Q: What does DFT (LDA) give for MgNi₂In [P6₃/mmc, #194]?
A: The density of states within about 0.2 eV of the Fermi level is 0.574 states/eV per atom.

Q: What does r²SCAN+SOC give for an InCu₃Au₄Sn₄(100) slab [C2/m, #12] (6.6 Å thin film) (remark: doubtful)?
A: The density of states within about 0.2 eV of the Fermi level is 0.343 states/eV per atom.

Task: estimate the DFT-PBEsol result for a Ti₂GaN(112̄0) slab [R3m, #160] (7.4 Å thin film).
Answer: density of states within about 0.2 eV of the Fermi level 0.782 states/eV per atom

Task: estimate the DFT (LDA) result for the (11-20) surface of InGaTe [P3m1] (6.2 Å film).
Answer: density of states within about 0.2 eV of the Fermi level 0.190 states/eV per atom

Task: estimate the DFT-r2SCAN result for a V₂Pd₂C(101̄1) slab [R3̄m, #166] (7.3 Å thin film).
Answer: density of states within about 0.2 eV of the Fermi level 0.775 states/eV per atom

Q: What does r²SCAN+SOC give for the (100) surface of SrRhSn [P4/nmm] (11.2 Å film)?
A: The density of states within about 0.2 eV of the Fermi level is 0.553 states/eV per atom.

Task: estimate the DFT-HSE06 result for AuPd₂InSn₂ [P3̄m1, #164].
Answer: density of states within about 0.2 eV of the Fermi level 0.337 states/eV per atom

Task: estimate the TM result for a L12 AgCu₃(111) slab [Pm3̄m, #221] (4.3 Å thin film).
Answer: density of states within about 0.2 eV of the Fermi level 0.299 states/eV per atom

Q: What does DFT (LDA) give for a TiCuSb(001) slab [I4/mmm, #139] (20.1 Å thin film)?
A: The density of states within about 0.2 eV of the Fermi level is 0.682 states/eV per atom.

Q: What does DFT-PBEsol give for a Co₃In₂O₈(110) slab [C2/m, #12] (4.9 Å thin film)?
A: The density of states within about 0.2 eV of the Fermi level is 0.559 states/eV per atom, the spin polarisation near the Fermi level is -84.58 % and the largest spin moment on one atom is 1.637 μB.

Task: estimate the vdW-DF-cx result for an Y₂Zn₆Ge₃(101̄0) slab [P6̄2m, #189] (6.5 Å thin film).
Answer: density of states within about 0.2 eV of the Fermi level 0.426 states/eV per atom

Task: estimate the vdW-DF3-opt2 result for Pd2Au3Sn2 [C2/m].
Answer: density of states within about 0.2 eV of the Fermi level 0.279 states/eV per atom